CsNbB2O6 (space group Pmn21) by HSE -> calculated least direct gap 5.33 eV, density 3.83 g/cm³, energy above competing phases -15 meV/atom
ordered Hg0.25Cd0.75Se (space group P-43m) by r²SCAN+rVV10 -> density 6.20 g/cm³, energy above competing phases 9 meV/atom, cohesive energy 2.53 eV/atom
ordered ZnTe0.2Se0.8 (space group I-4m2) by evGW0 -> calculated band gap 2.56 eV
ordered In0.75Al0.25Bi (space group P-43m) by r²SCAN+rVV10 -> density 7.56 g/cm³, energy above competing phases 88 meV/atom, cohesive energy 2.68 eV/atom, states at Fermi level 0.26 per eV per atom